La2SnI2 [P-3m1], sheet, 3 layers
functional: HSE06+D3
electron affinity: 4.2 eV